{"compound": "α-HgI2", "space_group": "P42/nmc", "experimental value": "band gap 2.15 eV (tetragonal)", "method": "PBEsol0", "calculated energy gap [eV]": 2.6}